[hybrid DFT (HSE06)] Cs2Ag2ZrS3Se (P1), Cl substituting for S (site 1 of 3), 1 in 12: lattice constant a = 6.199 Å, lattice constant b = 6.319 Å, lattice constant c = 7.853 Å, mean distance from the doped site to its 3 nearest neighbours = 2.989 Å, change in volume per atom = 1.227 %
[r²SCAN+D3(BJ)] trigonal S6SnTi2 (No. 162), bismuth-for-titanium substitution, 1/6 substitution: lattice constant a = 6.184 Å, lattice constant c = 5.798 Å, mean distance from the doped site to its 6 nearest neighbours = 2.658 Å, change in volume per atom = 3.834 %
[DFT (r2SCAN)] Hf2Ge (I4/mcm), Y substituting for Hf, 1 in 16: lattice constant a = 6.644 Å, lattice constant c = 5.309 Å, mean distance from the doped site to its 15 nearest neighbours = 3.252 Å, change in volume per atom = 1.729 %
[DFT (r2SCAN)] GaAl3B4N8 (Cm), P substituting for N (site 3 of 8), 1 in 16: lattice constant a = 19.63 Å, lattice constant b = 2.891 Å, lattice constant c = 5.065 Å, mean distance from the doped site to its 2 nearest neighbours = 1.796 Å, change in volume per atom = 5.640 %